Calculated properties

DFT-r2SCAN gives the (103) CoAg2Ba2O2Se2 surface [No. 139] (terminated by a half layer of OSe2 over BaAg, from the bulk band edges) an ionization potential of 4.72 eV.
DFT-r2SCAN predicts that the (110) IrRuBiBa3O9 surface [No. 9] (terminated by a half layer of Ba2Bi2 over O and 2 O, from the bulk band edges) has an ionization potential of 3.06 eV.
DFT-r2SCAN gives the (01-12) 3R-AlCuO2 surface (terminated by O over CuAl, from the bulk band edges) an ionization potential of 5.03 eV.
DFT-HSE06 gives the (100) surface plane of Ba4TiP4 (barium titanium phosphide) [No. 218] (terminated by 4 Ba (out of Ba4P2) over 2 Ba, 2 P, 4 P and 3 Ti, from the bulk band edges) an ionization potential of 2.71 eV.
DFT-HSE06 gives the (20-21) Ge3SiO8 surface [No. 154] (terminated by O over 3 O, from the bulk band edges) an ionization potential of 10.48 eV.
DFT-HSE06 gives the (10-14) SrBaSeS surface [No. 160] (terminated by SrBaSeS over SrBaSeS, from the bulk band edges) an ionization potential of 4.94 eV.
DFT-HSE06 predicts that the (011) surface of Ba3CaSi2 [Ibam] (ending in Si over Ba, from the bulk band edges) has an ionization potential of 2.87 eV.
DFT-r2SCAN gives the (11-1) surface of Ba8Ni6N7 [C2/c] (ending in half a plane of Ba over BaNi and N, from the bulk band edges) an ionization potential of 2.25 eV.
DFT-HSE06 gives the (110) AuPO4 surface [No. 15] (terminated by a half layer of Au over 2 O, from the bulk band edges) an ionization potential of 9.01 eV.
DFT-HSE06 predicts that the (20-1) Rb2GeS3 surface [No. 12] (terminated by Rb over S, from the bulk band edges) has an ionization potential of 5.11 eV.
DFT-HSE06 predicts that the (10-10) langasite-type HfGa5La3O14 surface (terminated by Ga over O, from the bulk band edges) has an ionization potential of 8.72 eV.
DFT-r2SCAN predicts that the (010) surface plane of CuRuF6 (copper ruthenium fluoride) [No. 2] (terminated by F over 2 F, from the bulk band edges) has an ionization potential of 7.32 eV.
r2SCAN+rVV10 gives the (100) NiC6N2H4Br2 surface [No. 26] (terminated by a half layer of Br over NiC6N2H4, from the bulk band edges) an ionization potential of 6.44 eV.
DFT-HSE06 gives the (001) surface plane of Sr2MgRhO6 (strontium magnesium rhodium oxide) [No. 87] (terminated by Sr2O2 over MgRhO4, from the bulk band edges) an ionization potential of 5.31 eV.
DFT-r2SCAN predicts that the (001) surface plane of BiTa3O9 (bismuth tantalum oxide) [No. 11] (terminated by 2 O over Bi, from the bulk band edges) has an ionization potential of 6.93 eV.
DFT-HSE06 gives the (010) surface plane of SrCaTi2O6 (strontium calcium titanium oxide) [No. 26] (terminated by 2 O over O, from the bulk band edges) an ionization potential of 7.05 eV.